Simulation summary

Calculations on O vacancy in the vicinity of the a-InGaZn4O7/a-Al2O3 interface (0.4 Å into the amorphous Al2O3 from interface 2, at a site bonded to 2 Al + 1 In) with r2SCAN (remark: one site in one model; shallow levels aren't counted; a nearby site is lower; a lower state of another sort isn't counted; includes a wider rearrangement of the stack; a lower structure may be missing) yield a q for E_VBM ≤ EF ≤ E_CBM in a-InGaZn4O7 of 2 e.

Calculations on complex of one oxygen vacancy and 2 fluorine atoms near the a-HfO2/a-InGaZn4O7 interface (0.2 Å into the amorphous HfO2 from interface 1) with r2SCAN (remark: one site in one model; shallow levels aren't counted) yield a q for E_VBM ≤ EF ≤ E_CBM in a-InGaZn4O7 of 0.00 e.